Calculated properties

Cd3Hg2Se2Te3 (Cm), (010) facet, 9.0 Å thick film by DFT-HSE06 -> calculated energy band gap 1.72 eV
Cu5Hg2Ga (Fmmm) by r²SCAN+D3(BJ)+SOC -> calculated energy band gap 0.00 eV
Hf2Pt2AlSb (I-42d) by DFT-r2SCAN -> calculated energy band gap 1.16 eV
CdHg5S3Se3 (Cm) by DFT-PBEsol -> calculated energy band gap 0.00 eV
Ir3Ni, film with its surfaces parallel to the (100) planes, ≈8 Å thick, Ir → Pt substitution at the outermost Ir sites by DFT (LDA) -> calculated energy band gap 0.00 eV
La3ZnIn2 (P-3m1), (10-10) facet, 4.7 Å thick film by DFT-HSE06 -> calculated energy band gap 0.00 eV
RbGeO6I (P312), (11-20) facet, 10.1 Å thick film by DFT-HSE06 -> calculated energy band gap 2.95 eV
Cd2Hg2SSe3 (Amm2) by B1WC -> calculated energy band gap 0.67 eV
Al2Rh2Ni3Ag (P-4m2) by DFT-PBEsol -> calculated energy band gap 0.00 eV
Y4IrSe3 (Cmmm) by OFR2 -> calculated energy band gap 0.00 eV
Mg3Ag2Ga4Al2 (P-3m1), (0001) facet, 12.2 Å thick film by DFT-HSE06 -> calculated energy band gap 0.00 eV
InRhCu10 (Cm) by DFT-r2SCAN -> calculated energy band gap 0.00 eV
Zr3GeO (Cmcm), (100) facet, 7.0 Å thick film by DFT-PBEsol -> calculated energy band gap 0.00 eV
Cs3ClBr2 (P-3m1), (10-10) facet, 17.4 Å thick film by DFT-HSE06 -> calculated energy band gap 4.59 eV
RbNaCdO2, film with its surfaces parallel to the (001) planes, ~7 Å thick, indexed on the ordered crystal's axes, outermost Rb replaced by Cs by HISS -> calculated energy band gap 3.23 eV
MoPd4 (R-3m), (10-11) surface, 7.1 Å film by HSE03 -> calculated energy band gap 0.00 eV
Hf2TiVTe8 (C2/m) by r²SCAN+D3(BJ) -> calculated energy band gap 0.00 eV
Sc3Pd2Cu (P-3m1), (10-10) facet, 8.0 Å thick film by DFT-r2SCAN -> calculated energy band gap 0.00 eV
PdNi4 (I4/m), (110) facet, 4.0 Å thick film by DFT-HSE06 -> calculated energy band gap 0.00 eV
YCoSi (P4/nmm) by PBEsol+DMFT -> calculated energy band gap 0.00 eV
HfZrSnSe6 (R3) by r²SCAN-L -> calculated energy band gap 0.39 eV
HfTa2Nb2C5 (C2/m), (001) facet, 10.0 Å thick film by r²SCAN+SOC -> calculated energy band gap 0.00 eV
ZrRh2, film with its surfaces parallel to the (100) planes, thickness: approx. 11 Å by DFT-HSE06 -> calculated energy band gap 0.00 eV
Ba2MgAu, film with its surfaces parallel to the (110) planes, ~8 Å thick, indexed on the ordered crystal's axes, outermost Au replaced by Ag by HSE03 -> calculated energy band gap 0.00 eV